DFT results

Task: estimate the PBEsol result for 1T-chromium ditelluride (space group P-3m1).
Answer: local spin moment on Cr 2.57 μB